DFT results

AlC4TaTi6 (space group P-6m2), neutral hydrogen at an interstitial site (H_i), 48-atom supercell; DFT (r2SCAN); electronic density of states near the Fermi level (within about 0.4 eV) 0.437 states/eV per atom
Al12RhRu (space group Amm2), neutral aluminum vacancy (V_Al) (next to 9 Al, 1 Rh and 1 Ru), 28-atom supercell; hybrid DFT (HSE06); electronic density of states near the Fermi level (within about 0.4 eV) 0.231 states/eV per atom